1. a-Ga-Zn-O (cation ratio Ga:Zn = 1:2), O atom (bonded to 2 Ga and 1 Zn; 3.05 Å from the defect) at an O vacancy (charge +2; the missing O was bonded to 3 Zn; nearest metals Zn at 1.8 Å, Zn at 1.9 Å, Ga at 3.0 Å, Ga at 3.1 Å and Ga at 3.2 Å): HSE06 on r²SCAN geometries (remark: such values missed their lab check; a learned potential made the glass; includes a lasting rearrangement of the glass) quadrupole coupling C_Q of ¹⁷O 5.94 MHz
2. Ge-doped InN (P63mc, 1.39% of In sites substituted, 4.5×10²⁰ cm⁻³), periodically doped with neutral impurities, r2SCAN cell parameters from before doping, excluding SOC: DFT-r2SCAN (remark: not checked against measurements) Fermi level above the conduction band edge (undoped host with as many electrons in jellium) 1.255 eV
3. NbSi2 (P6222, No. 180), Mo impurity, rich limits from the elemental reference phases or the onset of spontaneous vacancy formation, neglecting secondary compound phases: RPBE on r²SCAN geometries (remark: the same calculation in r2SCAN missed its lab check; this route is in doubt) equilibrium activation energy of diffusion by Nb vacancies, from its most stable site (Nb-rich) 8.29 eV, equilibrium activation energy of diffusion by Nb vacancies, from its most stable site (Si-rich) 6.71 eV
4. diamond(100)-(2×1), with one H on each dimer atom, etch step (*C)2(*CH)CH + HCl(g) → (*C)2CHCl + *CH2 (HCl breaking the C-C dimer bond), 1.01 nm² surface cell: r²SCAN+rVV10 (remark: the saddle covers only a later part of the step; charges from the smooth valence density) total Bader charge of the atoms that came from the gas (at the transition state) -0.56 e
5. one Nb atom on a free-standing 1H-MoTe2 monolayer with a top-bottom Te vacancy pair at the closest possible separation, in its adsorbed configuration: r²SCAN+rVV10 Bader charge of Nb 0.66 e, Hirshfeld moment of Nb 0.03 μB, net spin moment 1 μB, shortest Nb-Mo distance 2.50 Å
6. diffusion of the pair of substitutional Si and a vacancy on Al sites along the coincidence interface of Al3Sc(111) with O-terminated α-quartz SiO2(0001), commensurate 3:4 interface supercell, rotated 30°, SiO2 strained 1.7%/1.7%: RPBE (remark: the same calculation in r2SCAN missed its lab check; an idealized interface; a lower structure may exist) segregation energy from the same defect in bulk Al3Sc (negative if bound) -2.12 eV
7. the reaction Ru(dmpd)2* → Ru(CH3C(CH)CHC(CH2)CH3)(dmpd)* + H* on Ru(10-15) precovered with 5.9 NH per nm², 1.69 nm² cell, dmpd: 2,4-dimethylpentadienyl: harmonic transition-state theory on rev-vdW-DF2 (remark: this method missed its lab check on clean surfaces' barriers; the layer rearranges into a higher form than its reference, and a lower one may exist; the search may have missed a lower arrangement of the layer; may be too fast, as any rise to the separated fragments isn't counted) log10 of the forward rate constant in s⁻¹ (200 °C) 11.0, log10 of the forward rate constant in s⁻¹ (300 °C) 11.3, log10 of the forward rate constant in s⁻¹ (400 °C) 11.6, log10 of the reaction probability per collision from the gas (300 °C, if the layer doesn't block it) 0.0
8. MnCl2(10-14), top Mn atom (originally bonded to 5 Cl) carrying 1 dmpe (dmpe = 1,2-bis(dimethylphosphino)ethane), 1.58 nm² cell: r²SCAN+rVV10 Bader charge of the Mn atom 1.37 e, total Bader charge of the ligands 0.25 e, outward displacement of the Mn atom 0.26 Å, length of the Mn atom's shortest bond to the surface 2.45 Å, number of the Mn atom's remaining bonds to the surface 5
9. B interface diffusion at the Rh(111) ∥ α-quartz SiO2(0001) CSL interface (O-terminated), commensurate 13:4 interface supercell, rotated 13.9°, SiO2 strained -1.5%/-1.5%: DFT-r2SCAN (remark: this method missed its lab check; an idealized interface; metastable, as the host can rebuild around the defect; a path might leave an antisite behind; some host atoms leave their sites in the lowest form) activation energy including any defect formation (along [-101]) 1.95 eV, activation energy including any defect formation (along [1-21]) 1.95 eV, activation energy in the easiest direction minus the bulk's -0.21 eV, activation energy in the easiest direction minus the bulk's, plus the segregation energy -2.95 eV
10. Cr(CO)3(NH3)⁻ formation from gaseous Cr(CO)4(NH3) by electron-induced dipolar dissociation with loss of CO⁺: B2GP-PLYP-D3(BJ)//ωB97X-D3(BJ) (remark: not checked against measurements; the double hybrid and the other functionals disagree; spin-contaminated) thermochemical threshold energy at 0 K 16.32 eV
11. amorphous In-Zn oxide (In:Zn = 2:1), Zn atom (bonded to 4 O; 2.68 Å from the defect) at an O vacancy (charge 0; the missing O was bonded to 3 In and 1 Zn; nearest metals In at 1.6 Å, In at 2.1 Å, In at 2.4 Å, Zn at 2.7 Å and In at 3.7 Å): LAK on r²SCAN geometries (remark: such values missed their lab check; a learned potential made the glass; it may ionize in a larger cell) quadrupole coupling C_Q of ⁶⁷Zn 36.1 MHz
12. *AlClI2 → *AlI2 + *Cl on Ni2Al3(10-11) (Al-terminated): r²SCAN+rVV10//rev-vdW-DF2 (remark: this method puts whole depositions too far uphill) reaction energy (each species adsorbed separately) 0.16 eV
13. H-terminated Si(110) (one H per surface Si atom), etch step (*Si)(*SiH)2SiF + H2O2(g) → (*SiH)2SiF(OH) + *Si(OH) (H2O2 breaking the Si-Si back bond), 1.25 nm² surface cell: r²SCAN+rVV10 change in the cell's outward dipole (after the step, with any gaseous product gone, from the surface before the step) 0.15 e Å
14. HfO2 (Pca21, No. 29), Y–H defect pair (Y_{Hf}–H_{i}), charge -1, spin 1/2, about C1 symmetry, nucleus: Hf with 7 O at 2.03 to 2.26 Å, 4.35 Å from the atom with the most spin: PBEsol on HSE06 geometries (remark: this charge is never the stable one; the electron may be partly the host's own; the isotropic part lacks core polarization) isotropic ¹⁷⁷Hf hyperfine coupling a 21.3 MHz, axial ¹⁷⁷Hf hyperfine coupling b (A∥ = a + 2b) 1.05 MHz
15. TaC (Fm-3m, No. 225), sheared along [11-2] on (111), cell otherwise free to relax: DFT-r2SCAN (remark: past the first instability in r2SCAN) strain energy (at 35% shear strain) 800.2 meV/atom, strain energy (at 38.5% shear strain) 926.3 meV/atom, strain energy (at 42% shear strain) 1060.4 meV/atom, strain energy (at 45.5% shear strain) 1200.5 meV/atom, strain energy (at 49% shear strain) 1342.0 meV/atom, strain energy (at 52.5% shear strain) 1489.5 meV/atom
16. *CH3CH2I → *CH2CH2I + *H on Mo(110) predosed with chlorine to 8.9 atoms nm⁻², surface cell area 1.12 nm²: harmonic transition-state theory on optB88-vdW//rev-vdW-DF2 (remark: the same calculation in rev-vdW-DF2 missed its lab check on clean surfaces' barriers; the layer rearranges into a higher form than its reference, and a lower one may exist; the barrier may be too high, as the path starts above the reactants' lowest state) log10 of the backward rate constant in s⁻¹ (300 °C, per site at unit coverages) 9.5
17. bilayer of WSiGeN4 (N-Si-N-W-N-Ge-N from the bottom) on WSiGeN4 (N-Ge-N-W-N-Si-N from the bottom) in AbBcBbA AbBcBbA stacking, atomic planes listed from the bottom, A/B/C for anions and a/b/c for cations: rev-vdW-DF2 (remark: not checked against measurements) energy relative to AbBcBbA BcCaCcB stacking 63.86 meV per unit cell, interlayer spacing between the facing atomic planes 3.522 Å
18. gas-phase Rh(acac)(CO)···PH3 adduct preceding oxidative addition to RhH(acac)(PH2)(CO), singlet; acac: acetylacetonate: r²SCAN-D4//ωB97X-D3(BJ) (remark: not checked against measurements) enthalpy at 298 K relative to the separated reactants -204.6 kJ/mol
19. alpha-Al2O3 (R-3c, No. 167), vanadium-for-Al substitution, Q = 0, S = 1, ~C3: r²SCAN on HSE06 geometries net spin on all the Al atoms 0.03 electrons, net spin on all the O atoms 0.16 electrons, net spin on all the V atoms 1.82 electrons
20. vitreous Si2N2O, reaction Si-N + H2S → Si-SH + H-N of one molecule with one Si-N bond, for one typical Si–N bond of length 1.75 Å, Si bound to 1 O and 3 N, departing N bound to 3 Si, Si–N–Si angles of 87° and 134° to this bond: r²SCAN+rVV10 (remark: this method missed its lab check on reaction energies; a learned potential made the glass; the attacked bond doesn't fully break) free energy of reaction (each gas at 1 bar, 25 °C) 3.35 eV, free energy of reaction (each gas at 1 bar, 400 °C) 4.01 eV, free energy of reaction (each gas at 1 bar, 900 °C) 4.86 eV
21. TaN (P-6m2, No. 187), migration of the In interstitial: optB86b-vdW on r²SCAN geometries (remark: not checked against measurements) migration barrier (within the (001) plane) 3.50 eV, upper bound on the migration barrier (in all three dimensions) 3.81 eV, solution energy at the highest saddle (against bulk In) 18.57 eV, energy of the true interstitial above the lowest form, where it takes a host atom's site 0.61 eV, migration barrier as a true interstitial, never resting on a host atom's site 3.04 eV
22. anatase TiO2 with 4 Sb for Ti and 1 Ti vacancy in 12 formula units, lowest arrangement found, stress-free, space group P1, the ideal anatase cell's axes a ≤ b: DFT-PBEsol (remark: not checked against measurements) lattice constant a 3.850 Å, lattice constant b 3.867 Å, lattice constant c 9.665 Å, volume per formula unit 35.97 Å³, largest deviation of a cell angle from 90° 0.4 degrees
23. gas-phase silylation Cu(iPr-amd) + SiH2Cl2 → Cu(SiHCl2) + HiPr-amd, HiPr-amd: N,N'-diisopropylacetamidine, iPr-amd: N,N'-diisopropylacetamidinate: ωB97X-D3(BJ) Cu-Si distance (new bond in the first product) 2.24 Å, Cu-Si Mayer bond order (new bond in the first product) 1.05, Hirshfeld charge on the Cu in the first product 0.28 e, H-N distance (new bond in the second product) 1.01 Å, H-N Mayer bond order (new bond in the second product) 0.98
24. RuCl2(CO)3* → RuCl2(CO)2* + CO* on H-precovered, Al-terminated RuAl(100) (13.0 H/nm²), surface cell area 1.07 nm²: harmonic transition-state theory on optB88-vdW//rev-vdW-DF2 (remark: the same calculation in rev-vdW-DF2 missed its lab check on clean surfaces' barriers; the layer rearranges into a higher form than its reference, and a lower one may exist; it may split as it lands; the barrier may be too high, as the path starts above the reactants' lowest state; may be too fast, as any rise to the separated fragments isn't counted) log10 of the forward rate constant in s⁻¹ (200 °C) 5.9, log10 of the forward rate constant in s⁻¹ (300 °C) 7.3, log10 of the forward rate constant in s⁻¹ (400 °C) 8.2